Computed values

Co2Al [P-3m1] / r2SCAN+rVV10 / net magnetic moment: 0.96 μB/atom
Li4Nb3Mn3Te2O16 [Cm], uniaxial strain ε = +1.2% along [010] / r²SCAN (remark: not the ground state) / net magnetic moment: 0.50 μB/atom